Calculated properties

## VCrFe$_{2}$ in #216, (110) face, 4.0 Å film
PBEsol+DMFT results
largest lasting moment of a d shell in the paramagnet: 1.226 μB
largest instantaneous moment of a d shell: 2.122 μB
mass enhancement of the quasiparticles: 2.387

## Zn$_{2}$VO$_{4}$ in #74, Al replacing Zn (6-fold site), 1 in 8
PBEsol+DMFT results
largest lasting moment of a d shell in the paramagnet: 1.135 μB
largest instantaneous moment of a d shell: 1.668 μB

## D022 Pd$_{3}$In, Pb replacing In, 1 in 8
PBEsol+DMFT results
largest lasting moment of a d shell in the paramagnet: 0.019 μB
largest instantaneous moment of a d shell: 0.686 μB

## YMn2Si2 in I4/mmm
PBEsol+DMFT results
largest lasting moment of a d shell in the paramagnet: 1.827 μB
largest instantaneous moment of a d shell: 2.540 μB

## NiFe$_{2}$Se$_{4}$ in #12, (001) face, 15.6 Å film
PBEsol+DMFT results
largest lasting moment of a d shell in the paramagnet: 2.066 μB
largest instantaneous moment of a d shell: 2.494 μB

## FePt2Ni in P4/mmm, Ge substituting for Fe, 1 in 8
PBEsol+DMFT results
largest lasting moment of a d shell in the paramagnet: 2.869 μB
largest instantaneous moment of a d shell: 3.021 μB

## Ti3FeCoIr in I4/mmm
PBEsol+DMFT results
largest lasting moment of a d shell in the paramagnet: 0.802 μB
largest instantaneous moment of a d shell: 1.766 μB
mass enhancement of the quasiparticles: 1.968

## Heusler MnCo$_{2}$Sn, vanadium replacing Co, 1 in 16
PBEsol+DMFT results
largest lasting moment of a d shell in the paramagnet: 3.567 μB
largest instantaneous moment of a d shell: 3.712 μB

## ε-titanium(II) oxide, Li replacing Ti (3-fold site), 1 in 18
PBEsol+DMFT results
largest lasting moment of a d shell in the paramagnet: 0.105 μB
largest instantaneous moment of a d shell: 1.486 μB

## V$_{2}$WMoTe$_{8}$ in #25, Se replacing Te (next to 2 Mo and 1 V), 1 in 16
PBEsol+DMFT results
largest lasting moment of a d shell in the paramagnet: 0.733 μB
largest instantaneous moment of a d shell: 2.033 μB

## Mo$_{2}$Ir$_{5}$Pt in #38, W replacing Mo (site 2 of 2), 1 in 8
PBEsol+DMFT results
largest lasting moment of a d shell in the paramagnet: 0.096 μB
largest instantaneous moment of a d shell: 1.764 μB

## Nb$_{2}$WGe$_{2}$ in #127
PBEsol+DMFT results
largest lasting moment of a d shell in the paramagnet: 0.100 μB
largest instantaneous moment of a d shell: 1.719 μB
mass enhancement of the quasiparticles: 1.065

## MnGa$_{6}$ in #63
PBEsol+DMFT results
largest lasting moment of a d shell in the paramagnet: 0.328 μB
largest instantaneous moment of a d shell: 2.014 μB

## Pt$_{2}$CoRu$_{5}$Al$_{8}$ in #139
PBEsol+DMFT results
largest lasting moment of a d shell in the paramagnet: 0.185 μB
largest instantaneous moment of a d shell: 1.365 μB
mass enhancement of the quasiparticles: 1.169

## BaNi$_{2}$Sn$_{2}$O$_{7}$ in #139, N replacing O (6-fold site), 1 in 14
PBEsol+DMFT results
remark: not the ground state
largest lasting moment of a d shell in the paramagnet: 1.833 μB
largest instantaneous moment of a d shell: 1.882 μB

## LaVN$_{2}$ in #152, (10-10) face, 11.2 Å film
PBEsol+DMFT results
largest lasting moment of a d shell in the paramagnet: 1.006 μB
largest instantaneous moment of a d shell: 1.932 μB

## CaCo$_{2}$Si$_{2}$N in #139, O replacing N, 1 in 5
PBEsol+DMFT results
largest lasting moment of a d shell in the paramagnet: 0.134 μB
largest instantaneous moment of a d shell: 1.337 μB

## Fe8Co2Si in C2/m
PBEsol+DMFT results
largest lasting moment of a d shell in the paramagnet: 2.050 μB
largest instantaneous moment of a d shell: 2.458 μB

## CaFe$_{2}$Si$_{2}$ in #139, (101) face, 10.8 Å film
PBEsol+DMFT results
largest lasting moment of a d shell in the paramagnet: 1.442 μB
largest instantaneous moment of a d shell: 2.063 μB

## Cu$_{2}$NiSnO$_{4}$ in #10, Mg replacing Cu (site 1 of 2), 1 in 8
PBEsol+DMFT results
largest lasting moment of a d shell in the paramagnet: 1.895 μB
largest instantaneous moment of a d shell: 1.926 μB

## Ta2Pt9Ni in P4/mmm
PBEsol+DMFT results
largest lasting moment of a d shell in the paramagnet: 0.845 μB
largest instantaneous moment of a d shell: 1.045 μB

## palladium in #225
PBEsol+DMFT results
largest lasting moment of a d shell in the paramagnet: 0.135 μB
largest instantaneous moment of a d shell: 0.734 μB

## ScHfRhZn in #216, Ni replacing Rh, 1 in 8
PBEsol+DMFT results
largest lasting moment of a d shell in the paramagnet: 0.118 μB
largest instantaneous moment of a d shell: 1.224 μB

## Cu$_{2}$MnGeS$_{4}$ in #42
PBEsol+DMFT results
largest lasting moment of a d shell in the paramagnet: 4.383 μB
largest instantaneous moment of a d shell: 4.438 μB